First-principles data

Compound, Space group, System, Theory, Result
ZrVF₆, R-3, bands: r2scan, constrained RPA (on r2SCAN's bands without spin), "Hubbard parameter U of the frontier d bands in the constrained random-phase approximation 5.0 eV; on-site exchange interaction J of the frontier d bands in the constrained random-phase approximation 0.47 eV; U/W (cRPA, frontier d bands) 11.95; ion-to-ion electron-transfer cost over the orbitals' spread due to hopping 13.25"
MgV2O5, Cmcm, -, constrained RPA (on PBEsol's bands without spin), "Hubbard parameter U of the frontier d bands in the constrained random-phase approximation 2.5 eV; U/W (cRPA, frontier d bands) 2.34; ion-to-ion electron-transfer cost over the orbitals' spread due to hopping 2.61"
MoF₃, R-3c, bands: r2scan, constrained RPA (on r2SCAN's bands without spin), "Hubbard parameter U of the frontier d bands in the constrained random-phase approximation 5.1 eV; on-site exchange interaction J of the frontier d bands in the constrained random-phase approximation 0.40 eV; U/W (cRPA, frontier d bands) 3.68; ion-to-ion electron-transfer cost over the orbitals' spread due to hopping 4.54"
CsTiF₄, P4/mmm, -, constrained RPA (on PBEsol's bands without spin), "Hubbard parameter U of the frontier d bands in the constrained random-phase approximation 6.7 eV; on-site exchange interaction J of the frontier d bands in the constrained random-phase approximation 0.48 eV; U/W (cRPA, frontier d bands) 4.95; ion-to-ion electron-transfer cost over the orbitals' spread due to hopping 5.07"
Sr2Cu(PO4)2, C2/m, -, constrained RPA (on PBEsol's bands without spin), "Hubbard parameter U of the frontier d bands in the constrained random-phase approximation 3.9 eV; U/W (cRPA, frontier d bands) 5.94; ion-to-ion electron-transfer cost over the orbitals' spread due to hopping 4.89"
K₂MoO₃F, I4mm, -, constrained RPA (on PBEsol's bands without spin), "Hubbard parameter U of the frontier d bands in the constrained random-phase approximation 3.2 eV; on-site exchange interaction J of the frontier d bands in the constrained random-phase approximation 0.26 eV; U/W (cRPA, frontier d bands) 0.87; ion-to-ion electron-transfer cost over the orbitals' spread due to hopping 1.01"
K₂MgCrF₆, P4/mmm, bands: r2scan, constrained RPA (on r2SCAN's bands without spin), "Hubbard parameter U of the frontier d bands in the constrained random-phase approximation 8.0 eV; on-site exchange interaction J of the frontier d bands in the constrained random-phase approximation 0.54 eV; U/W (cRPA, frontier d bands) 2.01; ion-to-ion electron-transfer cost over the orbitals' spread due to hopping 4.74"
Cu₂ZnO₃, I-4m2, bands: r2scan, constrained RPA (on r2SCAN's bands without spin), "Hubbard parameter U of the frontier d bands in the constrained random-phase approximation 2.9 eV; U/W (cRPA, frontier d bands) 1.88; ion-to-ion electron-transfer cost over the orbitals' spread due to hopping 1.76"
CuSe2O5, C2/c, bands: r2scan, constrained RPA (on r2SCAN's bands without spin), "Hubbard parameter U of the frontier d bands in the constrained random-phase approximation 3.4 eV; U/W (cRPA, frontier d bands) 3.97; ion-to-ion electron-transfer cost over the orbitals' spread due to hopping 3.44"
CsCuF₃, C2/c, bands: r2scan, constrained RPA (on r2SCAN's bands without spin), "Hubbard parameter U of the frontier d bands in the constrained random-phase approximation 6.2 eV; U/W (cRPA, frontier d bands) 34.03; ion-to-ion electron-transfer cost over the orbitals' spread due to hopping 42.62"
CsVOF₃, P4mm, -, constrained RPA (on PBEsol's bands without spin), "Hubbard parameter U of the frontier d bands in the constrained random-phase approximation 5.4 eV; U/W (cRPA, frontier d bands) 3.94; ion-to-ion electron-transfer cost over the orbitals' spread due to hopping 4.03"
VF4, P21/c, bands: r2scan, constrained RPA (on r2SCAN's bands without spin), "Hubbard parameter U of the frontier d bands in the constrained random-phase approximation 3.7 eV; U/W (cRPA, frontier d bands) 3.77; ion-to-ion electron-transfer cost over the orbitals' spread due to hopping 3.69"
VCl₂, Fd-3m, -, constrained RPA (on PBEsol's bands without spin), "Hubbard parameter U of the frontier d bands in the constrained random-phase approximation 3.2 eV; on-site exchange interaction J of the frontier d bands in the constrained random-phase approximation 0.41 eV; U/W (cRPA, frontier d bands) 2.36; ion-to-ion electron-transfer cost over the orbitals' spread due to hopping 3.03"
alpha-NaMnO₂, C2/m, -, constrained RPA (on PBEsol's bands without spin), "Hubbard parameter U of the frontier d bands in the constrained random-phase approximation 4.5 eV; on-site exchange interaction J of the frontier d bands in the constrained random-phase approximation 0.47 eV; U/W (cRPA, frontier d bands) 2.13; ion-to-ion electron-transfer cost over the orbitals' spread due to hopping 3.63"
K2AgF4, P21/c, -, constrained RPA (on PBEsol's bands without spin), "Hubbard parameter U of the frontier d bands in the constrained random-phase approximation 2.6 eV; U/W (cRPA, frontier d bands) 4.77; ion-to-ion electron-transfer cost over the orbitals' spread due to hopping 4.91"
BaTiF₅, Imma, -, constrained RPA (on PBEsol's bands without spin), "Hubbard parameter U of the frontier d bands in the constrained random-phase approximation 6.1 eV; on-site exchange interaction J of the frontier d bands in the constrained random-phase approximation 0.47 eV; U/W (cRPA, frontier d bands) 7.96; ion-to-ion electron-transfer cost over the orbitals' spread due to hopping 7.13"
cubic perovskite TlMnCl3, Pm-3m, -, constrained RPA (on PBEsol's bands without spin), "Hubbard parameter U of the frontier d bands in the constrained random-phase approximation 4.3 eV; on-site exchange interaction J of the frontier d bands in the constrained random-phase approximation 0.48 eV; U/W (cRPA, frontier d bands) 1.78; ion-to-ion electron-transfer cost over the orbitals' spread due to hopping 3.49"
Cu(NO₃)₂, P2₁/c, -, constrained RPA (on PBEsol's bands without spin), "Hubbard parameter U of the frontier d bands in the constrained random-phase approximation 3.6 eV; U/W (cRPA, frontier d bands) 3.02; ion-to-ion electron-transfer cost over the orbitals' spread due to hopping 3.17"
Sr₂ScRuO₆, C2/m, -, constrained RPA (on PBEsol's bands without spin), "Hubbard parameter U of the frontier d bands in the constrained random-phase approximation 2.4 eV; on-site exchange interaction J of the frontier d bands in the constrained random-phase approximation 0.23 eV; U/W (cRPA, frontier d bands) 1.80; ion-to-ion electron-transfer cost over the orbitals' spread due to hopping 2.45"
La₂NiO₄, I4/mmm, -, constrained RPA (on PBEsol's bands without spin), "Hubbard parameter U of the frontier d bands in the constrained random-phase approximation 4.1 eV; on-site exchange interaction J of the frontier d bands in the constrained random-phase approximation 0.51 eV; U/W (cRPA, frontier d bands) 0.94; ion-to-ion electron-transfer cost over the orbitals' spread due to hopping 3.03"
CoF2·2H2O, Imm2, -, constrained RPA (on PBEsol's bands without spin), "Hubbard parameter U of the frontier d bands in the constrained random-phase approximation 7.3 eV; on-site exchange interaction J of the frontier d bands in the constrained random-phase approximation 0.62 eV; U/W (cRPA, frontier d bands) 3.28; ion-to-ion electron-transfer cost over the orbitals' spread due to hopping 9.03"
VMoO₅, P4/n, bands: r2scan, constrained RPA (on r2SCAN's bands without spin), "Hubbard parameter U of the frontier d bands in the constrained random-phase approximation 2.4 eV; U/W (cRPA, frontier d bands) 1.95; ion-to-ion electron-transfer cost over the orbitals' spread due to hopping 2.03"
K₂TcCl₆, Fm-3m, bands: r2scan, constrained RPA (on r2SCAN's bands without spin), "Hubbard parameter U of the frontier d bands in the constrained random-phase approximation 3.5 eV; on-site exchange interaction J of the frontier d bands in the constrained random-phase approximation 0.27 eV; U/W (cRPA, frontier d bands) 6.23; ion-to-ion electron-transfer cost over the orbitals' spread due to hopping 7.26"
TbCrO₄, P2₁/c, bands: r2scan, constrained RPA (on r2SCAN's bands without spin), "Hubbard parameter U of the frontier d bands in the constrained random-phase approximation 2.2 eV; U/W (cRPA, frontier d bands) 2.76; ion-to-ion electron-transfer cost over the orbitals' spread due to hopping 3.31"
CuAsF₅, P2₁, -, constrained RPA (on PBEsol's bands without spin), "Hubbard parameter U of the frontier d bands in the constrained random-phase approximation 3.9 eV; U/W (cRPA, frontier d bands) 3.06; ion-to-ion electron-transfer cost over the orbitals' spread due to hopping 2.91"
RbCrF6, R-3, bands: r2scan, constrained RPA (on r2SCAN's bands without spin), "Hubbard parameter U of the frontier d bands in the constrained random-phase approximation 5.8 eV; on-site exchange interaction J of the frontier d bands in the constrained random-phase approximation 0.44 eV; U/W (cRPA, frontier d bands) 28.00; ion-to-ion electron-transfer cost over the orbitals' spread due to hopping 22.14"
AgHCl₃, Pnma, bands: r2scan, constrained RPA (on r2SCAN's bands without spin), "Hubbard parameter U of the frontier d bands in the constrained random-phase approximation 2.1 eV; U/W (cRPA, frontier d bands) 1.19; ion-to-ion electron-transfer cost over the orbitals' spread due to hopping 1.30"
Li₃MnO₄, Pmn2₁, bands: r2scan, constrained RPA (on r2SCAN's bands without spin), "Hubbard parameter U of the frontier d bands in the constrained random-phase approximation 4.4 eV; on-site exchange interaction J of the frontier d bands in the constrained random-phase approximation 0.40 eV; U/W (cRPA, frontier d bands) 12.64; ion-to-ion electron-transfer cost over the orbitals' spread due to hopping 14.61"
K2VF6, I4/mmm, bands: r2scan, constrained RPA (on r2SCAN's bands without spin), "Hubbard parameter U of the frontier d bands in the constrained random-phase approximation 6.9 eV; on-site exchange interaction J of the frontier d bands in the constrained random-phase approximation 0.51 eV; U/W (cRPA, frontier d bands) 29.94; ion-to-ion electron-transfer cost over the orbitals' spread due to hopping 39.47"
LaPdO3, R-3, -, constrained RPA (on PBEsol's bands without spin), "Hubbard parameter U of the frontier d bands in the constrained random-phase approximation 1.9 eV; on-site exchange interaction J of the frontier d bands in the constrained random-phase approximation 0.26 eV; U/W (cRPA, frontier d bands) 1.50; ion-to-ion electron-transfer cost over the orbitals' spread due to hopping 0.73"